Calculated properties

formula & symmetry & theory & result \\
\hline
Y$_5$PTe$_5$ & C2/m & r²SCAN+rVV10 & Bader volume averaged over Y sites 16.4 Å^3; Bader volume averaged over P sites 34.0 Å^3; Bader volume averaged over Te sites 42.6 Å^3 \\
InTaF$_6$ & P1 & r2SCAN meta-GGA & hole effective mass at 10° from [1$\bar{1}$0] 1.7 m₀; hole effective mass at 20° from [01$\bar{1}$] 1.7 m₀; hole effective mass at 3° from [111] 2.3 m₀ \\